Simulation summary

## CsKPtS₂ (Imm2)
r2SCAN+rVV10 results
CBM effective mass: 1.00 m_e

## Cd₃O₂Cl₂ (P2₁/c)
r2SCAN results
CBM effective mass: 0.25 m_e

## ordered BaZr₀.₁₂₅Ti₀.₈₇₅O₃ (I4mm)
r2SCAN results
CBM effective mass: 0.75 m_e

## AuS (C2/m)
r2SCAN+rVV10 results
CBM effective mass: 0.38 m_e